1. [La(C3H2O4)2(H2O)7]⁻ in aqueous solution, tricapped trigonal prismatic, singlet, ligand bound by 2 carboxyl O; ligand, in any protonation state: malonate: B3LYP-D4/C-PCM with no outer waters shortest bond length from La to the ligand's carboxyl O 2.553 Å, longest bond length from La to the ligand's carboxyl O 2.581 Å, shortest bond length from La to water 2.657 Å, longest bond length from La to water 2.719 Å